Simulation summary

Calculations on Na2FeRhO4 (P2/m) with r2SCAN + SOC yield a μ_orb of Fe (spins ∥ [1 0 −0.16]) of 0.026 μB and a μ_orb of Fe (spins ∥ b) of 0.020 μB.

Calculations on AsCrPd (Pnma) with r2SCAN + SOC yield a magnetocrystalline anisotropy energy per unit volume of 0.24 MJ/m³, an E_MAE of 0.070 meV per magnetic atom and an anisotropy field Ba of 0.77 T.